{"compound": "TiNbO3N", "space_group": "P-1", "method": "DFT-r2SCAN", "ε_∞": 8.15, "lowest optical phonon frequency ω_opt(Γ) [cm⁻¹]": 141, "highest Γ-point phonon frequency including LO–TO splitting [cm⁻¹]": 816, "lowest polar phonon frequency [cm⁻¹]": 205, "static birefringence Δn(0)": 1.21}
{"compound": "CsWF7", "space_group": "R3", "method": "DFT-r2SCAN", "ε_∞": 2.24, "lowest optical phonon frequency ω_opt(Γ) [cm⁻¹]": 42, "highest Γ-point phonon frequency including LO–TO splitting [cm⁻¹]": 700}
{"compound": "Pb2SnF6", "space_group": "Cmcm", "method": "DFT-r2SCAN", "ε_∞": 3.13}
{"compound": "PbBiO2I", "space_group": "I4mm", "method": "DFT-r2SCAN", "ε_∞": 6.47, "lowest optical phonon frequency ω_opt(Γ) [cm⁻¹]": 54, "highest Γ-point phonon frequency including LO–TO splitting [cm⁻¹]": 480, "mean polar phonon frequency [cm⁻¹]": 69}
{"compound": "elpasolite Cs2KYF6", "method": "DFT-HSE06", "ε_∞": 2.06, "lowest optical phonon frequency ω_opt(Γ) [cm⁻¹]": -52, "highest Γ-point phonon frequency including LO–TO splitting [cm⁻¹]": 478}
{"compound": "PbYBiSe4", "space_group": "P2/m", "method": "DFT-r2SCAN", "ε_∞": 13.97}
{"compound": "TlAgCdSe2", "space_group": "I-4m2", "method": "DFT-r2SCAN", "ε_∞": 9.44}
{"compound": "B1 MgO", "method": "DFT-r2SCAN", "ε_∞": 3.00, "wavenumber of the softest optical phonon [cm⁻¹]": 399, "highest Γ-point phonon frequency including LO–TO splitting [cm⁻¹]": 719, "reciprocal effective permittivity for polarons (1/ε∞ − 1/ε0)": 0.231, "lab value": "electronic permittivity 2.95 (square of refractive index)"}
{"compound": "soluble anhydrite (CaSO4)", "space_group": "P6222", "method": "DFT-r2SCAN", "ε_∞": 2.34, "lowest optical phonon frequency ω_opt(Γ) [cm⁻¹]": 42, "highest Γ-point phonon frequency including LO–TO splitting [cm⁻¹]": 1231, "lab value": "CaSO4 (anhydrite, Cmcm): electronic permittivity 2.5 (polycrystal, optical frequencies)"}
{"compound": "K2CaBeF6", "space_group": "Fm-3m", "method": "DFT-r2SCAN", "ε_∞": 2.14, "wavenumber of the softest optical phonon [cm⁻¹]": 84, "highest Γ-point phonon frequency including LO–TO splitting [cm⁻¹]": 569, "reciprocal effective permittivity for polarons (1/ε∞ − 1/ε0)": 0.371}
{"compound": "layered perovskite Ca3Ti2O7", "method": "DFT-r2SCAN", "ε_∞": 4.88, "lowest optical phonon frequency ω_opt(Γ) [cm⁻¹]": 107, "highest Γ-point phonon frequency including LO–TO splitting [cm⁻¹]": 805, "mean polar phonon frequency [cm⁻¹]": 143}
{"compound": "LaBi2O4Br", "space_group": "P4/mmm", "method": "DFT-r2SCAN", "ε_∞": 5.47, "lowest optical phonon frequency ω_opt(Γ) [cm⁻¹]": 53, "highest Γ-point phonon frequency including LO–TO splitting [cm⁻¹]": 518, "mean polar phonon frequency [cm⁻¹]": 74}
{"compound": "Sc(SCN)Cl2", "space_group": "P-1", "method": "DFT-r2SCAN", "ε_∞": 3.38}
{"compound": "KNbTeO6", "space_group": "Pnma", "method": "DFT-r2SCAN", "ε_∞": 3.93, "wavenumber of the softest optical phonon [cm⁻¹]": -95, "highest Γ-point phonon frequency including LO–TO splitting [cm⁻¹]": 917, "largest principal refractive index": 2.08, "maximum principal value of the niobium Born effective charge tensor [e]": 10.17}
{"compound": "CaMg2Bi2", "space_group": "P63/mmc", "method": "DFT-r2SCAN", "ε_∞": 11.13}
{"compound": "RbInO2", "space_group": "R-3m", "method": "DFT-r2SCAN", "ε_∞": 3.75, "lowest optical phonon frequency ω_opt(Γ) [cm⁻¹]": 79, "highest Γ-point phonon frequency including LO–TO splitting [cm⁻¹]": 503}
{"compound": "Cs2LaI3Br2", "space_group": "Cmcm", "method": "DFT-r2SCAN", "ε_∞": 3.50, "lowest optical phonon frequency ω_opt(Γ) [cm⁻¹]": 18, "highest Γ-point phonon frequency including LO–TO splitting [cm⁻¹]": 156}
{"compound": "Hf7O10F8", "space_group": "P2/m", "method": "DFT-HSE06", "ε_∞": 3.16, "lowest optical phonon frequency ω_opt(Γ) [cm⁻¹]": 27, "highest Γ-point phonon frequency including LO–TO splitting [cm⁻¹]": 898}
{"compound": "ZrF4", "space_group": "P42/m", "method": "DFT-r2SCAN", "ε_∞": 2.71, "wavenumber of the softest optical phonon [cm⁻¹]": 74, "highest Γ-point phonon frequency including LO–TO splitting [cm⁻¹]": 644, "largest principal refractive index": 1.65, "maximum principal value of the zirconium Born effective charge tensor [e]": 5.51}
{"compound": "In6MoO12", "space_group": "R-3", "method": "DFT-r2SCAN", "ε_∞": 5.20, "lowest optical phonon frequency ω_opt(Γ) [cm⁻¹]": 68, "highest Γ-point phonon frequency including LO–TO splitting [cm⁻¹]": 782}
{"compound": "WO3", "space_group": "Cc", "method": "DFT-r2SCAN", "ε_∞": 4.39, "wavenumber of the softest optical phonon [cm⁻¹]": 63, "highest Γ-point phonon frequency including LO–TO splitting [cm⁻¹]": 1006, "largest principal refractive index": 2.10, "maximum principal value of the tungsten Born effective charge tensor [e]": 12.38, "lab value": "WO3 (P21/c): electronic permittivity 5 (300 K)"}
{"compound": "CsLiCl2", "space_group": "P4/nmm", "method": "DFT-r2SCAN", "ε_∞": 2.54, "lowest optical phonon frequency ω_opt(Γ) [cm⁻¹]": 33, "highest Γ-point phonon frequency including LO–TO splitting [cm⁻¹]": 409, "mean polar phonon frequency [cm⁻¹]": 98, "ε_ionic": 4.9}
{"compound": "HgHfF6", "space_group": "R-3", "method": "DFT-r2SCAN", "ε_∞": 2.41, "lowest optical phonon frequency ω_opt(Γ) [cm⁻¹]": 77, "highest Γ-point phonon frequency including LO–TO splitting [cm⁻¹]": 618}
{"compound": "TlTaF6", "space_group": "R-3", "method": "DFT-r2SCAN", "ε_∞": 2.52, "lowest optical phonon frequency ω_opt(Γ) [cm⁻¹]": 40, "highest Γ-point phonon frequency including LO–TO splitting [cm⁻¹]": 683}
{"compound": "K2NiF4-type K2ZnF4", "method": "DFT-r2SCAN", "ε_∞": 2.10, "wavenumber of the softest optical phonon [cm⁻¹]": 108, "highest Γ-point phonon frequency including LO–TO splitting [cm⁻¹]": 479, "summed width of the hyperbolic frequency windows [cm⁻¹]": 218, "lowest polar phonon frequency [cm⁻¹]": 120}
{"compound": "CaWO4", "space_group": "I41/a", "method": "DFT-r2SCAN", "ε_∞": 3.61, "lowest optical phonon frequency ω_opt(Γ) [cm⁻¹]": 85, "highest Γ-point phonon frequency including LO–TO splitting [cm⁻¹]": 925, "lab value": "electronic permittivity 3.75 (scheelite, along c)"}
{"compound": "MgSc2S4", "space_group": "Fd-3m", "method": "DFT-r2SCAN", "ε_∞": 5.75, "lowest optical phonon frequency ω_opt(Γ) [cm⁻¹]": 97, "highest Γ-point phonon frequency including LO–TO splitting [cm⁻¹]": 415, "mean polar phonon frequency [cm⁻¹]": 238}
{"compound": "defect chalcopyrite HgGa2Te4", "method": "DFT-r2SCAN", "ε_∞": 10.03}
{"compound": "LiAgCl2", "space_group": "Pmn21", "method": "DFT-r2SCAN", "ε_∞": 2.96, "lowest optical phonon frequency ω_opt(Γ) [cm⁻¹]": 19, "highest Γ-point phonon frequency including LO–TO splitting [cm⁻¹]": 399, "mean polar phonon frequency [cm⁻¹]": 81}
{"compound": "olivine LiMgAsO4", "method": "DFT-HSE06", "ε_∞": 2.77, "lowest optical phonon frequency ω_opt(Γ) [cm⁻¹]": 69, "highest Γ-point phonon frequency including LO–TO splitting [cm⁻¹]": 941}
{"compound": "Tl2Hg3Se4", "space_group": "C2/c", "method": "DFT-r2SCAN", "ε_∞": 9.99}
{"compound": "Zn2Si2O3(BO3)2", "space_group": "P-4", "method": "DFT-r2SCAN", "ε_∞": 2.41}